At the r2SCAN level, a (110)-oriented film of iron disilicide (t ≈ 8 Å, outermost Fe atoms replaced with Cr) (remark: doubtful) shows a work function Φ of 4.33 eV.